{"compound": "adsorbed PH on Rh(211)", "method": "rev-vdW-DF2", "Bader charge on the adsorbate (net) [e]": 0.10, "work-function difference between the surface with and without the adsorbate, one adsorbate per 1.07 nm² [eV]": -0.11, "ω_max of the adsorbate (harmonic) [cm⁻¹]": 2238}